Calculations on an amorphous SiO2/HfO2 gate stack with 50% Al–50% Pr oxide dipole layer with DFT-r2SCAN (remark: a learned potential made the glass) yield a threshold shift of -0.302 V, an added thickness of 2.37 Å and an energy per cation from its crystalline oxide of -0.098 eV.
Calculations on an amorphous SiO2/HfO2 gate stack with 50% Nb–50% Te oxide dipole layer with DFT-r2SCAN (remark: a learned potential made the glass) yield a threshold shift of -0.628 V, an added thickness of 3.52 Å and an energy per cation from its crystalline oxide of -0.147 eV.
Calculations on an amorphous SiO2/HfO2 gate stack with 75% Pm–25% Sr oxide dipole layer with DFT-r2SCAN (remark: a learned potential made the glass) yield a threshold shift of -0.764 V, an added thickness of 2.59 Å and an energy per cation from its crystalline oxide of -0.517 eV.
With DFT-r2SCAN, we obtain for an amorphous SiO2/HfO2 gate stack with 75% Rb–25% Y oxide dipole layer (remark: a learned potential made the glass) a threshold shift of -1.67 V, an added thickness of 2.80 Å and an energy per cation from its crystalline oxide of -1.46 eV.